Calculated properties

Compound & Space group & Theory & Total magnetic moment per atom [Bohr magnetons per atom] \\
\hline
TaMn3Al2 & I4/mmm & DFT (r2SCAN) & 1.4 \\